Simulation summary

Fr3HBr2 (space group P-3m1) was studied in HSE06, where its cell parameter a equals 5.083 Å, its c-axis lattice parameter equals 12.60 Å, its ρ equals 4.889 g/cm^3, its mean distance to the closest neighbouring atom equals 3.567 Å and its mean nearest-neighbour (NN) distance of bromine for a coordination number of 6 equals 3.706 Å. Within r2SCAN, PtGeSb(001) surface (space group P2_1/c) (5.8 Å slab) (remark: doubtful: it includes the strain energy of another functional's geometry) is found to have a specific surface energy of 0.8 J/m².